| crystal | space group | system | theory | result |
|---|---|---|---|---|
| tetragonal TiVO4 | I-4m2, #119 | (110) biaxial strain, ε = +1% | SevenNet-l3i5 (machine-learned potential) | strain-induced change in total energy 1.207 meV atom⁻¹; mean in-plane stress (negative in compression) 1.631 GPa |
| ordered MoSe0.5S1.5 | - | nanosheet, uniaxial strain of +1.6% parallel to the shortest primitive vector, no Poisson relaxation | Stillinger-Weber (force field) | strain-induced change in total energy 2.346 meV atom⁻¹; uniaxial stress as force per unit width (positive for tension) 1.589 N/m |
| rhombohedral ordered In1.5Al0.5O3 | R3, #146 | (0001) biaxial strain, ε = +1.6% | DFT (PBE) | strain-induced change in total energy 6.246 meV atom⁻¹; mean in-plane stress (negative in compression) 5.394 GPa |
| α-CsCl | Pm-3m, #221 | (001) biaxial strain, ε = -0.75% | CHGNet 0.3.0 (machine-learned potential) | strain-induced change in total energy 0.424 meV atom⁻¹; mean in-plane stress (negative in compression) -0.235 GPa |